Computed values

Crystal & Space group & Case & Functional & Electron effective mass [electron masses] \\
\hline
scheelite-type CaMoO4 & - & [110], [001] shear strain component = +2.25% & HSE06 & 2.36 \\
ordered Mg0.4Cd0.6S0.8Te0.2 & R3m & - & LAK & 0.22 \\
Ni3ZnO7 & R-3 & -1% biaxial strain in the (0001) plane & PBEsol & 1.58 \\
Bi2Ge3O9 & P63/m & - & r2SCAN+D3(BJ) & 0.86 \\